Computed values

Task: estimate the optB88-vdW//rev-vdW-DF2 result for the reaction HI* → H* + I* on Ru(0001) precovered with 1.9 (Cp) per nm² (periodic surface cell of 1.59 square nanometres) (remark: not checked against measurements).
Answer: reaction energy (each species adsorbed separately) -2.25 eV

Q: What does RPBE//rev-vdW-DF2 give for the reaction COOH* → CO2* + H* on Al-terminated NiAl(100) (remark: not checked against measurements)?
A: The reaction energy (each species adsorbed separately) is -0.80 eV.

Task: estimate the rev-vdW-DF2 on r²SCAN+rVV10 geometries result for the reaction Si-CH3 + HBr → Si-Br + CH4 of one molecule with one Si-CH3 bond in porous OSG (SiCOH) with CH3/Si = 2/3 (Si27C18O45H54 cell) (one bond chosen as representative, 1.84 Å long, coordination 3 O + 1 C at the attacked Si and 3 H + 1 Si at the leaving C, angles to the bond at that C 110°, 110°, 112°) (remark: the same calculation in r2SCAN+rVV10 missed its lab check on reaction energies; the glass is a bond-switching model).
Answer: reaction energy (from the free gas and the empty glass, with the by-product removed to the gas, negative if favourable) -0.92 eV

Task: estimate the optB88-vdW//rev-vdW-DF2 result for the reaction cyclo[CH(SiH)CHCHCHCH]* → cyclo[CH(Si)CHCHCHCH]* + H* on Ni/Si-terminated NiSi(010) (axes b < a < c) (remark: not checked against measurements).
Answer: reaction energy (each species adsorbed separately) 0.05 eV

Task: estimate the r²SCAN+rVV10//rev-vdW-DF2 result for the AlHCl2* → AlHCl* + Cl* step on the (001) face of Al/Cu-terminated η2-CuAl, indexed with b < c < a (remark: this method puts whole depositions too far uphill).
Answer: reaction energy (each species adsorbed separately) 0.16 eV

Task: estimate the r²SCAN+rVV10//rev-vdW-DF2 result for the dissociation of adsorbed CHNH2 into adsorbed CHNH and H on the Al/Ru-terminated RuAl(110) surface (remark: not checked against measurements; the slab's lower magnetic state isn't used).
Answer: reaction energy (each species adsorbed separately) -0.81 eV

Task: estimate the r²SCAN+rVV10 result for the reaction Si-C + CH3OH → Si-OCH3 + H-C of one molecule with one Si-C bond in hydrogen-free a-SiOC containing 9 at.% carbon (Si42C10O64 cell) (single site chosen for low TS energy, bond length: 2.05 Å, attacked Si coordination: 2 O + 2 C, leaving C coordination: 4 Si, angles to the bond at that C: 100°, 101°, 113°) (remark: this method missed its lab check on reaction energies; the glass is a bond-switching model).
Answer: reaction energy (from the free gas and the empty glass, negative if favourable) -1.00 eV

Task: estimate the r²SCAN+rVV10//rev-vdW-DF2 result for the reaction CH3F* → CH3* + F* on Al/Cu-terminated θ-CuAl2(101) (remark: not checked against measurements).
Answer: reaction energy (each species adsorbed separately) -2.50 eV

Q: What does rev-vdW-DF2 give for the reaction Hf(cyclo[CCHCHCHCH])Cp(NH)Cl* → Hf(cyclo[CCHCHCHCH])CpCl* + NH* on Hf/N-terminated HfN(100) (remark: this method puts whole depositions too far uphill)?
A: The reaction energy (each species adsorbed separately) is 1.10 eV.

Task: estimate the PBE0-D3(BJ) on r²SCAN+rVV10 geometries result for the reaction Zr-O + HBr → Zr-Br + H-O of one molecule with one Zr-O bond in non-crystalline Zr2Al2O7 (one typical site with d(Zr–O) = 2.17 Å, CN(attacked Zr) = 8 O, CN(leaving O) = 1 Al + 2 Zr, angles at O = 97° and 112° to this bond) (remark: the same calculation in r2SCAN+rVV10 missed its lab check on reaction energies; a learned potential made the glass; other bonds change too; the search is unsure in glasses with a metal; the molecule splits at another bond first; the attacked bond doesn't fully break).
Answer: reaction energy (from the free gas and the empty glass, negative if favourable) 2.07 eV

Q: What does optB88-vdW//rev-vdW-DF2 give for IrO(cod)* → IrO* + cod* over the Ir(100) slab (cod: 1,5-cyclooctadiene) (remark: this method puts whole depositions too far uphill)?
A: The reaction energy (each species adsorbed separately) is -0.81 eV.

Q: What does optB88-vdW//rev-vdW-DF2 give for H transfer from adsorbed HCOOH to the surface, leaving adsorbed COOH, on Rh(211) already bearing 1.7 MeCp ligands per square nanometer (periodic surface cell of 1.78 square nanometres) (remark: not checked against measurements; the layer has a lower arrangement that the search missed)?
A: The reaction energy (each species adsorbed separately) is -0.67 eV.